First-principles data

rhombohedral Bi1 F1 O1 in R-3m was studied in r²SCAN, where its calculated band gap equals 3.53 eV. Experimentally, Bi1 F1 O1 (P4/nmm) has a band gap of 3.6 eV (direct). NbCu2Al3 in P4/mmm was studied in PBEsol, where its calculated band gap equals 0.00 eV. trigonal Na1 Rh1 Te2 in P-3m1 was studied in HSE06, where its calculated band gap equals 0.73 eV. Within HSE06, tetragonal Co1 Si2 W1 Zr1 in I-4m2 ((110) biaxial strain, ε∥ = +3%, ε⊥ = 0) is found to have a calculated band gap of 0.00 eV. Within evGW@r²SCAN, tetragonal Ga2 S1 Sn1 in I-42d is found to have a calculated band gap of 1.01 eV. orthorhombic Al1 Hf1 Ta1 in Ima2 (in the HfTaGa lattice) was studied in PBEsol, where its calculated band gap equals 0.00 eV. Within HISS+SOC, monoclinic Be1 Br2 I2 Zn1 in C2 is found to have a calculated band gap of 5.00 eV. HgZn2S3 in R3m was studied in PBEsol, where its calculated band gap equals 0.66 eV. tetragonal Au1 Cu1 Sc2 Te4 in I-42m was studied in HISS, where its calculated band gap equals 2.04 eV. rhombohedral Pt3 Sr2 Zn1 in R-3m was studied in r²SCAN, where its calculated band gap equals 0.00 eV. Within GLLB-SC, orthorhombic Ga2 O3 in Pbcn (biaxially strained by +0.5% in the (010) plane) is found to have a calculated band gap of 4.61 eV. In experiments on unstrained Ga2 O3 (monoclinic, C2/m), the band gap is 4.9 eV. Within HSE06, orthorhombic Co3 Fe2 Ga2 Rh1 in Fmmm is found to have a calculated band gap of 0.00 eV.